Computed values

Calculations on the (10-12) face of BeCo3U2 (P63/mmc, hexagonal) (spin-paired calculation) with PBEsol yield a workfunction of 3.67 eV.
Calculations on the (02-1) face of AlPt9 (P-1, triclinic) with r2SCAN yield a workfunction of 5.55 eV.
Calculations on the (001) face of ZnBa4O (P4/nmm, tetragonal) with r2SCAN yield a workfunction of 2.65 eV.
With r2SCAN, we obtain for the (10-1) face of MoV2C3 (C2/m, monoclinic) a workfunction of 4.28 eV.
With r2SCAN, we obtain for the (102) face of TaUC2 (Pnma, orthorhombic) a workfunction of 3.01 eV.
With r2SCAN, we obtain for the (20-21) face of Ir3Os (P63/mmc, hexagonal) a workfunction of 5.45 eV.
Calculations on the (10-10) face of D019 Mg0.25Cd0.75 with r2SCAN+rVV10 yield a workfunction of 4.12 eV.
Calculations on the (111) face of A15 Mo3Ge with r2SCAN yield a workfunction of 4.14 eV.
Calculations on the (151) face of La5NSe4 (C2/m, monoclinic) with r2SCAN yield a workfunction of 2.20 eV.
Calculations on the (110) face of Cu2Mg3 (P4132, cubic) with LDA yield a workfunction of 3.65 eV.
With r2SCAN, we obtain for the (02-21) face of Al3FeTi2 (R-3m, rhombohedral) a workfunction of 4.21 eV.
With r2SCAN, we obtain for the (10-10) face of InZr2N (P63/mmc, hexagonal) a workfunction of 3.68 eV.
With r2SCAN, we obtain for the (14-50) face of CuPt7Lu6 (R-3, rhombohedral) a workfunction of 3.75 eV.
With r2SCAN, we obtain for the (010) face of WSi (Pnma, orthorhombic) a workfunction of 4.73 eV.
Calculations on the (0001) face of Ti3K2Sb2Te2 (P-3m1, trigonal) with r2SCAN+rVV10 yield a workfunction of 2.82 eV.
With r2SCAN, we obtain for the (103) face of TiZr2N (Immm, orthorhombic) a workfunction of 3.61 eV.
With r2SCAN, we obtain for the (211) face of Ga6Pt6IrNa4 (Im-3m, cubic) a workfunction of 3.46 eV.
Calculations on the (021) face of Pd3Ta (Pmmn, orthorhombic) with r2SCAN yield a workfunction of 4.66 eV.
Calculations on the (100) face of SnTi2SeS4 (P21/c, monoclinic) with r2SCAN+rVV10 yield a workfunction of 5.84 eV.
With r2SCAN+rVV10, we obtain for the (0001) face of TiAl2S4 (P-3m1, trigonal) a workfunction of 3.18 eV.
With r2SCAN, we obtain for the (101) surface of HfZnAlGe (Pmmm) a workfunction of 4.17 eV.
With r2SCAN, we obtain for the (30-31) face of AlCu3Ho3Si2 (P-62m, hexagonal) a workfunction of 3.73 eV.
Calculations on the (110) face of NiTa (Pmma, orthorhombic) with r2SCAN yield a workfunction of 4.22 eV.
Calculations on the (110) face of Ir6Zr2B (Fm-3m, cubic) with r2SCAN yield a workfunction of 4.50 eV.